| Crystal | Space group | System | Theory | Volume per atom [A^3/atom] |
|---|---|---|---|---|
| Fe4Ni2AlGa | P-4m2 | 1 + 1 superlattice | GGA-PBEsol | 11.3 |